hexagonal lanthanum(III) hydroxide (space group P63/m), p-type carriers
functional: r2SCAN + spin-orbit coupling
highest power factor over relaxation time (300 K): 4.9 ×10¹⁰ W/(m K² s)
highest power factor over relaxation time (600 K): 13 ×10¹⁰ W/(m K² s)
highest power factor over relaxation time (900 K): 21 ×10¹⁰ W/(m K² s)

Ag2CdGeTe4 (space group I-4)
functional: r2SCAN + spin-orbit coupling
remark: The undoped crystal's own electrons and holes change the coefficient by 10 μV/K or more up to 10¹⁸ per cm³ at 300 K, up to 10¹⁹ at 600 K and up to 10²⁰ at 900 K, and the second set's often at heavier doping and lower temperature too. Those values, of which some even have their sign reversed, hang on the gap, and on giving electrons and holes the same relaxation time. r2SCAN usually makes a gap too narrow. HSE06 gives these bands a gap of 0.61 eV
undoped carriers of each sign (300 K): 4e+16 per cm³
undoped carriers of each sign (600 K): 1.5e+18 per cm³
undoped carriers of each sign (900 K): 9e+18 per cm³